Calculated properties

ScGaAl2N4 [P4mm] by GGA-PBE => theoretical band gap 0.73 eV
zinc-blende CdTe [F-43m], +1.5% (001) biaxial strain by GGA-PBEsol => strain-induced change in total energy 1.684 meV atom⁻¹, average in-plane stress (σxx + σyy)/2 (tensile > 0) 0.581 GPa